DFT results

PtSn4S2Se8 [P3m1, trigonal], neutral Se-site vacancy (site 7 of 8), 45-atom cell, from the pure elements by DFT (r2SCAN) (remark: doubtful: it includes the strain energy of another functional's geometry) → formation energy 1.36 eV